Q: What does LAK on r2SCAN geometries give for an In atom (bonded to 6 O at 2.05 to 2.37 Å) in amorphous In-Ga-Zn oxide (In:Ga:Zn = 2:1:3) (defect-free, quenched sample 6) (remark: such values missed their lab check, which had only other elements; a learned potential made the glass)?
A: The ¹¹⁵In nuclear quadrupole coupling constant (C_Q) is 254 MHz.

Q: What does r2SCAN-D4//ωB97X-D3(BJ) give for gaseous Cr(CO)5(SMe2) (name: pentacarbonyl(dimethyl sulfide)chromium) (remark: not checked against measurements; the double hybrid and the other functionals disagree)?
A: The vertical IP is 7.69 eV and the first adiabatic ionization energy is 7.54 eV.

Q: What does ωB97M-V//r2SCAN+rVV10 with a CCSD(T) cluster correction give for the etch step (*O)SiF3 + HF(g) + NH3(g) → *OH + NH3(g) + SiF4(g) (HF breaking the last Si-O back bond, with NH3 as the proton's relay; once the site has reacted with 1 HF) on amorphous SiO2 with 4.1 OH per nm² (at a site where one Si atom starts bonded to F at 1.56, F at 1.57, F at 1.57, O at 1.59 Å, 1.45 nm² cell) (remark: not checked against measurements; a better way to the gas may need less; one patch of a glass that a learned potential made; one site of one small amorphous model; the product is barely a minimum; the surface is metastable, as it has a lower form)?
A: The desorption energy of the two gaseous products together is 0.99 eV.

Task: estimate the r2SCAN result for a Zn atom (bonded to 4 O; 3.19 Å from the defect) at interstitial H (charge -1; as a hydroxyl; nearest metals Ga at 2.5 Å, Ga at 2.8 Å, Ga at 2.8 Å, Ga at 2.8 Å and Zn at 3.2 Å) in amorphous GaZnO_x (Ga/Zn = 5/1) (remark: not checked against measurements; a learned potential made the glass; metals trap two of the electrons; without the cell's charged background, about 0.2 eV higher per unit of positive charge; with the core hole its sign may differ).
Answer: initial-state Zn 1s core-level shift (CLS) from the mean Zn binding energy in the defect-free film 0.53 eV and initial-state Zn 1s core-level binding energy shift relative to the same atom in the defect-free structure 0.18 eV